DFT results

Compound & Case & Functional & Wiberg bond index (WBI) for the Sc-O bond to the departing group & net atomic charge of the scandium centre from intrinsic atomic orbitals [e] & IAO partial charge of the leaving oxygen atom [e] & Wiberg index of the Sc–F bond just formed \\
\hline
first intermediate in the aqueous cleavage of the Sc-O bond of Sc(OH)2(H2O)-OSi(OH)3 (a cluster model of a silicate of Sc) by HF2⁻ & 3 further explicit waters, etchant at 1 mol/L, a path on which the metal first binds the new group; at this point: with the bond whole and a new group other than water on the metal & ωB97M-V/SMD//B3LYP-D4 & 0.49 & 1.37 & -1.03 & 0.61 \\